DFT results

* Hf₄CoAl (I422): AM05 mean atomic volume 18.3 Å^3/atom
* La₄Ga₂Pb₃Ge₃ (C2): HSE06 mean atomic volume 27.4 Å^3/atom
* In₂Ga₂S₃Se (Cm): SevenNet-0+D3(BJ) (machine-learned potential) mean atomic volume 24.7 Å^3/atom
* HfV₃C₄ (Pm3̄m): PBEsol mean atomic volume 9.7 Å^3/atom
* TiSnO (P3m1): rVV10 mean atomic volume 19.2 Å^3/atom
* RbCsSe (P4/nmm): r2SCAN mean atomic volume 43.6 Å^3/atom
* LaPtSi2 (R-3m): r2SCAN mean atomic volume 19.8 Å^3/atom
* La₂PtPd (Fm3̄m): PET-OMAD-S (machine-learned potential) mean atomic volume 23.7 Å^3/atom
* HfZr₂Pt₃Ni₃Zn₃ (Imm2): HSE12s mean atomic volume 15.3 Å^3/atom
* HfZrCu₄ (F4̄3m): HSEsol mean atomic volume 14.6 Å^3/atom
* InAlBSb₃ (Cm): PBEsol mean atomic volume 26.4 Å^3/atom
* SiGe₉ (I4̄m2): HSE06 mean atomic volume 22.6 Å^3/atom